Simulation summary

* amorphous oxide of In and Zn in the atomic ratio 1:3, In atom (bonded to 5 O and 1 H; to 6 O without the defect; 1.87 Å from the defect) at an O vacancy holding one H (charge +1; as H on metal; the missing O was bonded to 3 In and 1 Zn; nearest metals Zn at 2.0 Å, In at 2.1 Å, In at 2.2 Å, In at 2.7 Å and Zn at 2.8 Å): DFT (r2SCAN) (remark: not checked against measurements; a learned potential made the glass; without the cell's charged background, about 0.2 eV higher per unit of positive charge; with the core hole its sign may differ) initial-state In 1s binding-energy shift (relative to its element's mean in the defect-free film) 0.03 eV, initial-state In 1s binding-energy shift (relative to the same atom without the defect) 0.14 eV
* amorphous In-Ga-Zn oxide (In:Ga:Zn = 1:3:2), In atom (bonded to 5 O; to 6 O without the defect; 2.44 Å from the defect) at an O vacancy holding one H (charge -1; as H on metal; the missing O was bonded to 1 In, 1 Ga and 1 Zn; nearest metals Zn at 1.5 Å, Ga at 1.6 Å, In at 2.4 Å, Ga at 3.1 Å and Zn at 3.3 Å): DFT (r2SCAN) (remark: not checked against measurements; a learned potential made the glass; the structure isn't a minimum in HSE06; metals trap two of the electrons, and in HSE06 such forms are almost never as stable as charge +1; without the cell's charged background, about 0.2 eV higher per unit of positive charge; with the core hole its sign may differ) initial-state In 1s binding-energy shift (relative to its element's mean in the defect-free film) 0.38 eV, initial-state In 1s binding-energy shift (relative to the same atom without the defect) 0.33 eV
* amorphous InGaZnO₄ with a low mass density of 5.24 g cm⁻³, In atom (bonded to 5 O; 2.31 Å from the defect) at an O vacancy holding one H (charge -1; as H on metal; the missing O was bonded to 1 In, 1 Ga and 1 Zn; nearest metals Ga at 1.8 Å, Zn at 2.1 Å, In at 2.3 Å, Zn at 2.9 Å and Zn at 3.2 Å): DFT (r2SCAN) (remark: not checked against measurements; a learned potential made the glass; it may ionize in a larger cell; metals trap two of the electrons, and in HSE06 such forms are almost never as stable as charge +1; without the cell's charged background, about 0.2 eV higher per unit of positive charge; with the core hole its sign may differ) initial-state In 1s binding-energy shift (relative to its element's mean in the defect-free film) -0.21 eV, initial-state In 1s binding-energy shift (relative to the same atom without the defect) -0.07 eV
* amorphous In-Ga-Zn oxide (In:Ga:Zn = 4:2:3), In atom (bonded to 5 O; 2.53 Å from the defect) at interstitial H (charge +1; as a hydroxyl; nearest metals Zn at 2.3 Å, Zn at 2.4 Å, Zn at 2.4 Å, In at 2.5 Å and Ga at 3.0 Å): DFT (r2SCAN) (remark: not checked against measurements; a learned potential made the glass; without the cell's charged background, about 0.2 eV higher per unit of positive charge; with the core hole its sign may differ) initial-state In 1s binding-energy shift (relative to its element's mean in the defect-free film) 0.26 eV, initial-state In 1s binding-energy shift (relative to the same atom without the defect) 0.30 eV